{"formula": "PbCo6Y12", "sg": "No. 204", "xc": "DFT (r2SCAN)", "magnetization M [Bohr magnetons per atom]": 0.03}
{"formula": "PtYSi2", "sg": "No. 71", "xc": "DFT (PBE)", "magnetization M [Bohr magnetons per atom]": 0.00}
{"formula": "HgAl2Te4", "sg": "I-4", "xc": "DFT (r2SCAN)", "magnetization M [Bohr magnetons per atom]": 0.00}
{"formula": "Lu2Co3Ir", "sg": "P63/mmc", "xc": "DFT (r2SCAN)", "magnetization M [Bohr magnetons per atom]": 0.00}
{"formula": "RbScHfO4", "sg": "P21/m", "xc": "hybrid DFT (HSE06)", "magnetization M [Bohr magnetons per atom]": 0.00}
{"formula": "MnKH3", "sg": "No. 194", "xc": "hybrid DFT (HSE06)", "magnetization M [Bohr magnetons per atom]": 0.00}
{"formula": "MgP2O5F2", "sg": "Fdd2", "xc": "DFT (PBE)", "magnetization M [Bohr magnetons per atom]": 0.00}
{"formula": "BeNiHfB3", "sg": "No. 38", "xc": "DFT (r2SCAN)", "magnetization M [Bohr magnetons per atom]": 0.00}
{"formula": "BaLa2NiO5", "sg": "P4/mbm", "xc": "DFT (PBE)", "magnetization M [Bohr magnetons per atom]": 0.00}
{"formula": "Mn2CsCl6", "sg": "No. 227", "xc": "DFT (PBE)", "magnetization M [Bohr magnetons per atom]": 1.00}
{"formula": "CdGd2Se4", "sg": "No. 122", "xc": "DFT (r2SCAN)", "magnetization M [Bohr magnetons per atom]": 0.00}
{"formula": "KCu2P", "sg": "R-3m", "xc": "hybrid DFT (HSE06)", "magnetization M [Bohr magnetons per atom]": 0.00}
{"formula": "Bi2Ge2Te5", "sg": "No. 12", "xc": "r²SCAN+D4", "magnetization M [Bohr magnetons per atom]": 0.00}
{"formula": "FeMnKS3", "sg": "No. 20", "xc": "DFT (r2SCAN)", "magnetization M [Bohr magnetons per atom]": 0.00}
{"formula": "Pd3CaAs2", "sg": "No. 191", "xc": "r²SCAN+rVV10", "magnetization M [Bohr magnetons per atom]": 0.00}
{"formula": "Ir2CoCaSi2", "sg": "No. 65", "xc": "DFT (r2SCAN)", "magnetization M [Bohr magnetons per atom]": 0.00}
{"formula": "KSnP", "sg": "R-3m", "xc": "r²SCAN+rVV10", "magnetization M [Bohr magnetons per atom]": 0.00}
{"formula": "WFeCsO5", "sg": "No. 144", "xc": "r²SCAN+rVV10", "magnetization M [Bohr magnetons per atom]": 0.00}
{"formula": "ThRbF5", "sg": "No. 63", "xc": "DFT (r2SCAN)", "magnetization M [Bohr magnetons per atom]": 0.00}
{"formula": "PdCs2I3Cl", "sg": "No. 38", "xc": "r²SCAN+rVV10", "magnetization M [Bohr magnetons per atom]": 0.00}
{"formula": "CdNiTi4", "sg": "No. 123", "xc": "DFT (PBE)", "magnetization M [Bohr magnetons per atom]": 0.00}
{"formula": "Zr5Mg2O12", "sg": "No. 2", "xc": "DFT (PBE)", "magnetization M [Bohr magnetons per atom]": 0.00}
{"formula": "Hf3YN4", "sg": "No. 65", "xc": "DFT (r2SCAN)", "magnetization M [Bohr magnetons per atom]": 0.00}
{"formula": "Al2PtIrY", "sg": "No. 107", "xc": "DFT (PBE)", "magnetization M [Bohr magnetons per atom]": 0.00}
{"formula": "BiNaS2", "sg": "No. 15", "xc": "r²SCAN+rVV10", "magnetization M [Bohr magnetons per atom]": 0.00}
{"formula": "KCuF4", "sg": "C2/c", "xc": "r²SCAN+rVV10", "magnetization M [Bohr magnetons per atom]": 0.00}
{"formula": "RaSr2I6", "sg": "P31m", "xc": "r²SCAN+rVV10", "magnetization M [Bohr magnetons per atom]": 0.00}
{"formula": "Co5BaSb3", "sg": "No. 63", "xc": "DFT (r2SCAN)", "magnetization M [Bohr magnetons per atom]": 0.76}
{"formula": "InRbCs2Cl6", "sg": "No. 225", "xc": "r²SCAN+rVV10", "magnetization M [Bohr magnetons per atom]": 0.00}
{"formula": "MnCo2CaO6", "sg": "No. 176", "xc": "DFT (r2SCAN)", "magnetization M [Bohr magnetons per atom]": 0.30}
{"formula": "RuDyB2", "sg": "No. 62", "xc": "DFT (PBE)", "remark": "4f moments left out", "magnetization M [Bohr magnetons per atom]": 0.00}
{"formula": "PbPtLaLi", "sg": "No. 216", "xc": "DFT (PBE)", "magnetization M [Bohr magnetons per atom]": 0.00}